Within r2SCAN+rVV10, a substrate-free ultrathin film of anatase-type TiO2 (parent space group I41/amd, (001) orientation, 6 cation layers) (pristine surfaces, 2D lattice optimized, areas of the initial as-cut cell) (remark: not checked against measurements) is found to have an interlayer spacing between cation layers 1 and 2 (numbered from the surface, averaged over both faces) of 2.359 Å, an interlayer spacing between cation layers 2 and 3 (numbered from the surface, averaged over both faces) of 2.663 Å and an interlayer spacing between cation layers 3 and 4 (numbered from the surface, averaged over both faces) of 2.401 Å.

an anatase TiO2 supercell of 16 formula units with 1 Ti replaced by Y and 1 H added interstitially (zero-stress geometry in Pm, lowest-energy atomic arrangement found, directions of the perfect anatase cell, taking a ≤ b) was studied in DFT-LDA (remark: not checked against measurements; its symmetry isn't settled; includes local shifts around the defects), where its mean Ti polar displacement ⟨u_a⟩ equals 0.000 Å, its mean Ti polar displacement along the b axis equals 0.002 Å and its mean Ti polar displacement ⟨u_c⟩ equals 0.003 Å.

Within LDA on r2SCAN geometries, the stacking fault (3,2) on (0001) in SiC [P63mc] (4H polytype, Zhdanov numbers counted towards the Si face) (remark: not checked against measurements) is found to have a fault energy per unit area of 2.3 mJ/m².

the phosphorus–gold neutral-atom pair in isolation (lowest potential curve found, separated-atom asymptote set to zero) was studied in scalar-relativistic ωB97M-V (remark: not checked against measurements), where its potential energy of interaction with the atoms 2 Å apart equals -1.929 eV.